Simulation summary

m-HfO2, complex formed by an O-site vacancy and La at the Hf position, charge +2, spin 1/2, on the O site with 3 Hf at a mean 2.08 Å, about C1 symmetry, nucleus: Hf with 6 O at 1.98 to 2.13 Å, 2.13 Å from the atom with the most spin
functional: HSE06 hybrid DFT
remark: the isotropic part lacks core polarization
¹⁷⁷Hf HFC principal value Aii (lowest in magnitude): -23.2 MHz
principal component of A(¹⁷⁷Hf) with the second-largest magnitude: -23.6 MHz
principal component of A(¹⁷⁷Hf) with the largest absolute value: -24.7 MHz